First-principles data

LDA run on ScCo3B2 (space group P6/mmm), +2.25% shear strain between [11-20] and [0001] finished: density of states within about 0.2 eV of the Fermi level = 0.505 states/eV per atom, energy relative to the unstrained cell = 2.521 meV/atom, shear stress = 3.714 GPa
LAK run on HfZrGeSe6 (space group P3m1) finished: density of states within about 0.2 eV of the Fermi level = 0.352 states/eV per atom
OFR2 run on TiAl₇ (space group Fm-3m, No. 225) finished: density of states within about 0.2 eV of the Fermi level = 0.638 states/eV per atom
r2SCAN-L run on In₂Te (space group Cm, No. 8) (remark: doubtful) finished: density of states within about 0.2 eV of the Fermi level = 0.212 states/eV per atom
PBEsol run on NiPd2Fe (space group P4/mmm) finished: density of states within about 0.2 eV of the Fermi level = 0.839 states/eV per atom, spin polarisation near the Fermi level = -64.34 %, shear modulus (Hill average) = 87.42 GPa, Young's modulus (Hill average) = 229.4 GPa, elastic constant C11 = 284.1 GPa, elastic constant C12 = 160.2 GPa
PBEsol run on Pb4Rh2Au2CN (space group I4/mmm) (remark: doubtful) finished: density of states within about 0.2 eV of the Fermi level = 0.438 states/eV per atom
r²SCAN run on β-Cr₂N (space group P-31m, No. 162), under uniaxial strain of +1% in the [1-100] direction finished: density of states within about 0.2 eV of the Fermi level = 1.000 states/eV per atom, energy relative to the unstrained cell = 0.877 meV/atom, uniaxial stress, positive in tension = 3.378 GPa
r²SCAN run on Hf5Ir (space group C2/m), on the lattice of Ta5Ir finished: density of states within about 0.2 eV of the Fermi level = 1.079 states/eV per atom, shear modulus (Hill average) = 62.52 GPa, Young's modulus (Hill average) = 171.5 GPa, Poisson's ratio (Hill average) = 0.372, longitudinal speed of sound in a polycrystal = 4.192 km/s, transverse speed of sound in a polycrystal = 1.893 km/s
MS1 run on Rh3CuAl4 (space group P4/mmm) finished: density of states within about 0.2 eV of the Fermi level = 0.219 states/eV per atom
rev-vdW-DF2 run on Pt₂ZnGe₂ (space group P-3m1, No. 164), at p = 6 GPa finished: density of states within about 0.2 eV of the Fermi level = 0.409 states/eV per atom
optB86b-vdW run on V₆CrRu (space group Cmmm, No. 65), at p = 5 GPa finished: density of states within about 0.2 eV of the Fermi level = 1.049 states/eV per atom
r2SCAN+rVV10 run on Co₅CuAl₄ (space group P4/mmm, No. 123), at p = 5 GPa finished: density of states within about 0.2 eV of the Fermi level = 0.546 states/eV per atom, spin polarisation near the Fermi level = -53.40 %, largest spin moment on one atom = 0.958 μB
MS1 run on Ni₂SnSb (space group P-6m2, No. 187), (11-20) in-plane biaxial strain of +2.25% finished: density of states within about 0.2 eV of the Fermi level = 0.491 states/eV per atom, mean Fermi velocity = 6.548 10⁵ m/s, energy relative to the unstrained cell = 9.533 meV/atom, mean in-plane stress, positive in tension = 3.890 GPa
mBEEF run on WMoRuIr₅ (space group Pmm2, No. 25) finished: density of states within about 0.2 eV of the Fermi level = 0.589 states/eV per atom
HSE06 run on AgAuNiSn (space group P3m1, No. 156), at p = 10 GPa finished: density of states within about 0.2 eV of the Fermi level = 0.269 states/eV per atom
BEEF-vdW run on HoSeH (space group P-6m2, No. 187) (remark: not the ground state) finished: density of states within about 0.2 eV of the Fermi level = 1.872 states/eV per atom, mean Fermi velocity = 0.588 10⁵ m/s, spin polarisation near the Fermi level = -89.19 %, largest spin moment on one atom = 3.680 μB
r²SCAN run on HfCuGa₂ (space group Cmcm, No. 63), at p = 8 GPa finished: density of states within about 0.2 eV of the Fermi level = 0.411 states/eV per atom
LDA (VWN) run on B19 TiPd (space group Pmma) finished: density of states within about 0.2 eV of the Fermi level = 1.203 states/eV per atom, mean Fermi velocity = 2.903 10⁵ m/s
PBEsol run on NbTa₄Mo (space group C2/m, No. 12), cell parameters taken from NbW₄Mo finished: density of states within about 0.2 eV of the Fermi level = 0.971 states/eV per atom, shear modulus (Hill average) = 78.51 GPa, Young's modulus (Hill average) = 215.8 GPa, Poisson's ratio (Hill average) = 0.374, longitudinal speed of sound in a polycrystal = 4.951 km/s, transverse speed of sound in a polycrystal = 2.221 km/s
r²SCAN run on B1 GeC finished: density of states within about 0.2 eV of the Fermi level = 0.395 states/eV per atom, mean Fermi velocity = 7.152 10⁵ m/s, energy relative to the R3m structure = 925.8 meV/atom
PBEsol run on AgInTe2 (space group P3m1) finished: density of states within about 0.2 eV of the Fermi level = 0.177 states/eV per atom, mean Fermi velocity = 2.867 10⁵ m/s
rMS-RPBEl run on ScRuZn5 (space group P4/mmm), on the lattice of ScRuAl5 finished: density of states within about 0.2 eV of the Fermi level = 0.660 states/eV per atom
r²SCAN run on WNb₃C₂N₂ (space group P3m1, No. 156) finished: density of states within about 0.2 eV of the Fermi level = 0.249 states/eV per atom, shear modulus (Hill average) = 207.4 GPa, Young's modulus (Hill average) = 513.6 GPa, elastic constant C11 = 591.9 GPa, elastic constant C12 = 209.5 GPa, elastic constant C13 = 131.6 GPa
PBEsol run on WZnSi₂ (space group I-4m2, No. 119), cell parameters taken from WZnAl₂ finished: density of states within about 0.2 eV of the Fermi level = 0.626 states/eV per atom, mean Fermi velocity = 4.121 10⁵ m/s, elastic constant C13 = 81.08 GPa, elastic constant C33 = 205.0 GPa, elastic constant C44 = -10.54 GPa